Calculated properties

We ran DFT-PBEsol on Cl substituting for Te in Cu2AlTeSe2 [Cm] (1 in 6) and found that its substitution energy E_sub is -0.94 eV.

When a neutral Ga-on-Sb antisite (site 3 of 6) in Ga5AlSb6 [Pm] (24-atom cell) is calculated with DFT-r2SCAN, the calculated occupied-unoccupied gap is 0.000 eV.

We ran DFT-PBEsol on a substitutional vanadium impurity at the manganese site in tetragonal manganese boride MnB [I4_1/amd] (1 in 16) and found that its mean density of states in a window of roughly ±0.4 eV centred on EF is 0.742 states/eV per atom, its spin polarization near the Fermi level is 25.97 %, its total spin moment per cell is 20.7 Bohr magnetons and its largest single-site spin moment (m_max) is 1.558 Bohr magnetons.

We ran DFT-r2SCAN on a (100) slab of orthorhombic SrMgPd intermetallic [Pnma] (7.5 Å film) and found that its surface energy γ is 0.86 J/m^2.